First-principles data

Compound & Symmetry & Case & Functional & Surface energy [J m-2] \\
\hline
(101)-oriented tetragonal Nb₄CrSi₃ surface & I4/mcm & without spin polarization & PBEsol & 2.60 \\